LAK gives the (001) surface of rock-salt ScN (space group Fm-3m) (11.3 Å film) an IP of 3.8 eV.
LDA gives a two-dimensional crystal of alpha-Hg2MoO4 (1 layer) an IP of 6.8 eV.
HSE06 predicts that a two-dimensional crystal of WMoS4 (space group Pmma) (1 layer) has an IP of 6.2 eV.
PBEsol gives a two-dimensional crystal of GeBi2S2Te2 (remark: doubtful) an IP of 5.2 eV.
r2SCAN+D3(BJ) gives a two-dimensional crystal of As (space group Cmce) (5 layers) an IP of 4.5 eV.
r²SCAN gives a (001) slab of Li9Bi2Sb (space group Immm) (21.0 Å film) an IP of 4.1 eV.
PBE predicts that a (11-20) slab of YScAlN3 (space group P3m1) (4.8 Å film) has an IP of 3.2 eV.
HSEsol gives a (001) slab of Cu2GaAlO4 (space group Pnnm) (5.8 Å film) an IP of 5.8 eV.
PBE gives the (101) surface of Bi2O2Se (space group I4/mmm) (7.5 Å film) an IP of 4.7 eV. In experiments on Bi2O2Se (I4/mmm), the ionisation energy is 5.1 eV (n-type, valence band level).
LDA predicts that a (11-20) slab of CuPt-ordered InAlP2 (space group R3m) (4.0 Å film) has an IP of 5.8 eV.
LDA gives a (110) slab of SnSeS (space group Imma) (5.3 Å film) an IP of 5.7 eV.
PBE gives the (111) surface of vacancy-ordered double perovskite Cs2TeCl6 (space group Fm-3m) (18.7 Å film) an IP of 6.1 eV.
PBEsol predicts that a sheet of AsSbSTe2 (under +1.5% of biaxial strain in its plane) (remark: doubtful) has an IP of 5.9 eV.
vdW-DF-cx predicts that a two-dimensional crystal of Sb2Se2Te (space group R3m) (2 layers) (remark: doubtful) has an IP of 5.6 eV.
LDA gives a (001) slab of MgGeO3 (space group C2/m) (5.9 Å film) an IP of 7.1 eV.
revPBE+D3(BJ) predicts that a (11-20) slab of In4GaAs2Sb3 (space group R3m) (9.0 Å film) has an IP of 4.6 eV.